Calculations on monolayer CuInP2S6 in the CuInP2S6-type structure (at -4% biaxial strain, uniform polarization reversal at fixed lattice, starting with the dipole pointing up, s is the path length over all atoms) with r²SCAN+rVV10 (remark: not checked against measurements) yield an electrostatic potential discontinuity Δφ(s = 0.24 Å), upper vacuum minus lower of 0.40 V, an electrostatic potential discontinuity Δφ(s = 0.47 Å), upper vacuum minus lower of 0.33 V, an electrostatic potential discontinuity Δφ(s = 0.71 Å), upper vacuum minus lower of 0.24 V, an electrostatic potential discontinuity Δφ(s = 0.94 Å), upper vacuum minus lower of 0.16 V, an electrostatic potential discontinuity Δφ(s = 1.17 Å), upper vacuum minus lower of 0.08 V and an electrostatic potential discontinuity Δφ(s = 1.42 Å), upper vacuum minus lower of 0.00 V.